Simulation summary

Compound & Symmetry & System & Theory & Remark & Result \\
\hline
Ti$_{5}$S$_{4}$ & I4/m, no. 87 & - & GGA-PBEsol & - & formation energy -1.42 eV/atom \\
ordered In$_{0.6}$Ga$_{0.4}$As$_{0.4}$Sb$_{0.6}$(100) surface & I$\bar{4}$m2, no. 119 & 4.4 Å thick film & r²SCAN & - & surface energy 0.42 J/m2 \\
HfTiSnSe$_{3}$S$_{3}$ & Cm, no. 8 & - & PET-OMat-S+D3(BJ) (machine-learned potential) & - & shear modulus (Hill average) 21.85 GPa; Young's modulus (Hill average) 55.07 GPa; highest zone-centre vibration of the computed cell 322.1 cm⁻¹; Poisson's ratio (Hill average) 0.260 \\
Pb$_{7}$S$_{5}$Se$_{2}$ & R$\bar{3}$m, no. 166 & neutral vacant lead site (VPb) (site 3 of 4), 42-atom cell, chemical potentials of the pure elements & HSE & doubtful: it includes the strain energy of another functional's geometry & formation energy 2.56 eV \\
Ga$_{4}$SiO$_{8}$(001) surface & C2/m, no. 12 & 15.1 Å thick film & TM & - & ionization energy 6.65 eV \\
ordered Ta$_{0.2}$Nb$_{0.8}$Ru & P4/m, no. 83 & - & HSE & - & calculated band gap 0.00 eV \\
Hf3CdHg2Ga6 & C2/m & - & MACE-MPA-0 (machine-learned potential) & - & transverse speed of sound in a polycrystal 1.922 km/s; elastic Debye temperature 242.6 K \\
GaSBr & Pmn2$_{1}$, no. 31 & lead atom occupying a gallium lattice site (PbGa), substituted fraction x = 1/8 & LDA & doubtful: it includes the strain energy of another functional's geometry & substitution energy 1.87 eV \\